DFT results

Formula, Space group, System, measured, Method, ΔHf [eV atom⁻¹]
Ag1 Bi1 Cr4 O14, #79, -, -, r2SCAN, -1.60
hexagonal MnNiGe, -, -, -, r2SCAN, -0.29
B2 Be1 O4, #2, -, -, HSE06, -2.61
W4Os3B3, P63mc, no spin, -, r2SCAN, -0.15
Al4 Cu3 O12 Sc1, #204, -, -, r2SCAN, -2.34
H2 O2 Pb1, #58, -, "H2 O2 Pb1 (phase not stated): formation enthalpy -515.9 kJ/mol (298 K, precipitated)", r2SCAN+rVV10, -1.05
Cr1 Li3 O4, #31, -, -, r2SCAN, -2.21
Nowotny–Juza LiZnP, -, -, -, r2SCAN, -0.66
ordered RbAlSe1.5S0.5, #2, -, -, r2SCAN+rVV10, -1.38
RbAuF4, C2/m, -, -, r2SCAN, -1.94
CsMnCl2F, R3m, -, -, r2SCAN+rVV10, -2.32
pyrite-type RuSe2, -, -, "formation enthalpy -175.3 kJ/mol, or -0.6056 eV/atom (298.15 K, weighted average of second- and third-law evaluations, selenium vapour pressure)", PBE, -0.42
Hf3BN, P21/m, -, -, r2SCAN, -1.18
Ge3 La2 Pt3 Th1, #38, -, -, r2SCAN, -1.18
Cr1 I1 Te1, #59, -, -, PBE, -0.31
B4 Be2 Ti5, #115, -, -, r2SCAN, -0.67
Al2 Mn3 Th1, #191, -, -, r2SCAN, -0.25
CoMnO3, R-3, -, -, PBE, -1.35
B1 Mo1 O4, #141, -, -, r2SCAN, -2.21
Co1 F6 Ni1, #14, -, -, r2SCAN+U, -1.97
Ni2Se3S, R-3, -, -, r2SCAN+rVV10, -0.35
MnOsO4, P21/c, -, -, r2SCAN+U, -1.55
F6 Na1 Rb1 Si1, #216, -, -, PBE, -3.08
Pt3 Rb2 Se4, #166, -, -, r2SCAN+rVV10, -0.75
Li2 Mg1 O6 Ti2, #12, -, -, r2SCAN, -3.02
Bi3O4Br, P4/mmm, -, -, r2SCAN+rVV10, -1.35
F2 Hg1, #141, -, "F2 Hg1 (fluorite (C1), Fm-3m): formation enthalpy -422.6 kJ/mol, or -1.46 eV/atom (298.15 K)", r2SCAN, -1.52
Au1 O3 Rb3 Sn2, #164, -, -, vdW-DF3-opt2, -1.29
Na2LiCrF6, P21/c, -, -, r2SCAN+U, -3.12
Cs2WO4, Pnma, -, -, HSE06, -2.20
Cs1 H4 Mn1 O4, #2, -, -, r2SCAN+rVV10, -1.45
H2 Zr3, #71, -, -, r2SCAN, -0.33